Ti2Ag4Ni2B (I4/mmm), in the Ti2Rh4Ni2B lattice by DFT-HSE06 => theoretical band gap 0.00 eV
NaHF2 (sodium acid fluoride) (Pnnm) by DFT (LDA) => theoretical band gap 7.16 eV
Ti2Ru3Al (P4/mmm), +1.2% biaxial strain parallel to (001) by DFT-HSE06 => theoretical band gap 0.00 eV
RbCdInBr6 (P312), on the lattice of RbCdInCl6 by PBEsol0+SOC => theoretical band gap 4.42 eV
ScV5 (Cmmm), on the lattice of ScMo5 by WC => theoretical band gap 0.00 eV
AgAl5 (P-1) by AM05 => theoretical band gap 0.00 eV
BeInAlSe4 (I-4) by DD-r2SCANH => theoretical band gap 2.99 eV
Ca4AsSe2Cl (I4/mmm), in the Ca4AsS2Cl lattice by mTASK => theoretical band gap 2.69 eV